Crystal, Space group, System, Functional, ΔEf [eV]
BaCu₃S₃, "R3̄, no. 148", "neutral interstitial barium (Baᵢ), 28-atom simulation cell, with respect to the elemental phases", r2SCAN meta-GGA, -3.41
Ru₂O₅, "C2/m, no. 12", "neutral ruthenium-site vacancy (V(Ru)), O-rich environment, 28 atoms per supercell", r2SCAN meta-GGA, 1.90